DFT results

Q: What does rVV10 give for a sheet of Ti2Sn3SSe9 [Cm] (1 layer)?
A: The DOS within ~0.2 eV of EF is 0.200 states/eV per atom.

Task: estimate the HSE result for the (010) surface of Sc5MoN6 [C2/m] (14.0 Å film).
Answer: DOS within ~0.2 eV of EF 0.369 states/eV per atom

Task: estimate the LDA result for La3As2S [Immm].
Answer: DOS within ~0.2 eV of EF 0.320 states/eV per atom

Task: estimate the HSE result for the (110) facet of Fe5Pt3Pd2 intermetallic [#123] (film 7.6 angstroms in thickness).
Answer: DOS within ~0.2 eV of EF 0.329 states/eV per atom, degree of spin polarisation around EF -32.81 % and max. atomic spin moment ms 3.530 μB

Task: estimate the LDA result for Heusler ScPt2In.
Answer: DOS within ~0.2 eV of EF 0.461 states/eV per atom and average Fermi velocity 7.380 10⁵ m/s

Task: estimate the N12 result for Ir3Se2Te4 (100) [#12] (film 9.7 angstroms in thickness).
Answer: DOS within ~0.2 eV of EF 0.559 states/eV per atom

Task: estimate the OFR2 result for TiMo2 intermetallic [#139].
Answer: DOS within ~0.2 eV of EF 0.817 states/eV per atom and average Fermi velocity 4.666 10⁵ m/s

Q: What does HSE give for the (100) facet of ZrRhCuSi2 (zirconium rhodium copper silicide) [#119] (film 7.5 angstroms in thickness)?
A: The DOS within ~0.2 eV of EF is 0.514 states/eV per atom.

Task: estimate the r²SCAN result for the (110) facet of Rh3CoGa4 intermetallic [#123] (film 8.4 angstroms in thickness).
Answer: DOS within ~0.2 eV of EF 0.391 states/eV per atom, degree of spin polarisation around EF -12.19 % and max. atomic spin moment ms 1.113 μB

Task: estimate the HSE result for a (100)-oriented film of PdAuAg intermetallic (ca. 9 Å thick, in the ordered crystal's own setting, outermost Ag sites occupied by Cd).
Answer: DOS within ~0.2 eV of EF 0.276 states/eV per atom

Q: What does GGA-PBEsol give for the (100) surface of Ni2SnSb [Pbcm] (7.9 Å film)?
A: The DOS within ~0.2 eV of EF is 0.683 states/eV per atom.

Q: What does r²SCAN give for the (110) facet of V2Mo intermetallic [#139] (film 12.8 angstroms in thickness)?
A: The DOS within ~0.2 eV of EF is 1.119 states/eV per atom.

Task: estimate the r²SCAN result for the (10-11) surface of Sr4S3 [R-3m] (3.6 Å film).
Answer: DOS within ~0.2 eV of EF 0.395 states/eV per atom

Task: estimate the N12 result for the (0001) surface of Pd3AuSn2Sb6 [R-3] (11.3 Å film).
Answer: DOS within ~0.2 eV of EF 0.445 states/eV per atom

Q: What does rev-vdW-DF2 give for the (001) facet of FeAs4 (iron arsenide) [#12] (film 13.9 angstroms in thickness)?
A: The DOS within ~0.2 eV of EF is 0.418 states/eV per atom.

Task: estimate the BEEF-vdW result for the (110) facet of TaWN2 (tantalum tungsten nitride) [#36] (film 12.2 angstroms in thickness).
Answer: DOS within ~0.2 eV of EF 0.424 states/eV per atom

Q: What does HISS give for the (11-20) facet of Ti2InN (titanium indium nitride) [#160] (film 4.6 angstroms in thickness)?
A: The DOS within ~0.2 eV of EF is 0.236 states/eV per atom.

Q: What does HSE give for a (001)-oriented film of ZrIr2Si (zirconium iridium silicide) (ca. 10 Å thick, in the ordered crystal's own setting, outermost Ir sites occupied by Co)?
A: The DOS within ~0.2 eV of EF is 0.221 states/eV per atom, the degree of spin polarisation around EF is -46.86 % and the max. atomic spin moment ms is 1.752 μB.

Q: What does HISS give for the (101) surface of Ti3Sb [I4/mcm] (7.0 Å film)?
A: The DOS within ~0.2 eV of EF is 0.591 states/eV per atom.

Task: estimate the GGA-PBEsol result for a (0001) film of Ca2Mg4Zn (about 15 Å thick (on the ordered crystal's own axes), with Cd for the outermost Mg).
Answer: DOS within ~0.2 eV of EF 0.662 states/eV per atom

Task: estimate the GGA-PBEsol result for Ca3Mg2Ga4 [C2/m].
Answer: DOS within ~0.2 eV of EF 0.473 states/eV per atom, G_VRH 22.74 GPa, E_Hill 56.64 GPa, Poisson's ratio (Hill) 0.246, longitudinal wave velocity of the polycrystalline aggregate 4.359 km s⁻¹ and S-wave velocity of the polycrystalline material 2.531 km s⁻¹

Task: estimate the r2SCAN+SOC result for Ca4Pt3Ag intermetallic [#166].
Answer: DOS within ~0.2 eV of EF 0.265 states/eV per atom

Task: estimate the MGGAC result for the (10-10) facet of Nb2RuAl3 intermetallic [#194] (film 4.5 angstroms in thickness).
Answer: DOS within ~0.2 eV of EF 0.454 states/eV per atom

Q: What does r²SCAN give for Ag2GeTe3 (010) [#44] (film 13.1 angstroms in thickness)?
A: The DOS within ~0.2 eV of EF is 0.234 states/eV per atom.

Q: What does GGA-PBEsol give for Y3RuNi2 intermetallic [#123]?
A: The DOS within ~0.2 eV of EF is 0.493 states/eV per atom, the G_VRH is 43.83 GPa, the E_Hill is 115.0 GPa, the C11 is 184.4 GPa, the C12 is 55.62 GPa and the C13 is 69.36 GPa.

Task: estimate the PBEsol+SOC result for the (010) facet of Co2PtNi3 intermetallic [#38] (film 3.9 angstroms in thickness).
Answer: DOS within ~0.2 eV of EF 1.565 states/eV per atom, max. atomic spin moment ms 1.984 μB and magnitude of the largest atomic orbital magnetic moment 0.229 μB

Q: What does HSE give for the (100) facet of Ta2Rh3 intermetallic [#43] (film 9.4 angstroms in thickness)?
A: The DOS within ~0.2 eV of EF is 0.595 states/eV per atom.

Q: What does GGA-PBEsol give for the (001) facet of Zr5Se4 (zirconium selenide) [#87] (film 5.4 angstroms in thickness)?
A: The DOS within ~0.2 eV of EF is 0.747 states/eV per atom.

Q: What does r2SCAN+SOC give for Mg6RhBi2 intermetallic [#189] (remark: doubtful)?
A: The DOS within ~0.2 eV of EF is 0.253 states/eV per atom.

Task: estimate the TM result for Ti4TaRu intermetallic [#12].
Answer: DOS within ~0.2 eV of EF 1.144 states/eV per atom

Task: estimate the SOGGA result for CaPb intermetallic [#123].
Answer: DOS within ~0.2 eV of EF 0.400 states/eV per atom

Q: What does HSE give for a (100)-oriented film of ZrAgAl intermetallic (approx. thickness 11 Å, Zn instead of the outermost Ag)?
A: The DOS within ~0.2 eV of EF is 0.361 states/eV per atom.